Computed values

According to r2SCAN+U, B1 Ni1 O5 Sb1 [#15] has a sizes of spin moments (with spin-orbit coupling, Ni) of 1.69 μB.
According to r2SCAN meta-GGA, Ir1 Si1 Yb1 [#62] has a sizes of spin moments (with spin-orbit coupling, Yb) of 0.26 μB.
At the r2SCAN meta-GGA level, AcCmN2 [#166] shows a sizes of spin moments (with spin-orbit coupling, Cm) of 6.37 μB and a net spin moment (with spin-orbit coupling) of 6.83 μB per formula unit.
At the r2SCAN+U level, Ac3 Li1 Mn2 O9 [#164] shows a sizes of spin moments (with spin-orbit coupling, Mn) of 2.51 μB.